Calculated properties

underdense amorphous InGaZnO4 of density 5.53 g/cm³, O atom (bonded to 2 In and 1 Ga; 3.41 Å from the defect) at interstitial H (charge +1; as a hydroxyl; nearest metals Zn at 2.6 Å, In at 2.7 Å, In at 2.8 Å, Ga at 3.2 Å and Ga at 3.2 Å) by HSE06 on r²SCAN geometries (remark: such values missed their lab check; a learned potential made the glass; includes a lasting rearrangement of the glass) → ¹⁷O C_Q 5.35 MHz